First-principles data

We ran ωB97M-V/SMD//B3LYP-D4 on the intermediate in the aqueous cleavage of the Si-C bond of Si(OH)2F-CH3 (a cluster model of a low-k organosilicate) by HF (3 further explicit waters, etchant at 1 mol/L, associative path; at this point: adduct) and found that its Wiberg bond index of the Si–C bond to the leaving group is 0.78, its IAO charge on the central Si atom is 1.86 e and its q$_{IAO}$(leaving C) is -0.93 e. When the intermediate in the aqueous cleavage of the Si-C bond of SiF3-CH3 (a cluster model of a low-k organosilicate) by two HF (3 further explicit waters, etchant at 1 mol/L, its parts already together, associative path; at this point: adduct) is calculated with ωB97M-V/SMD//B3LYP-D4, the Wiberg bond index of the Si–C bond to the leaving group is 0.80, the IAO charge on the central Si atom is 1.94 e and the q$_{IAO}$(leaving C) is -0.94 e.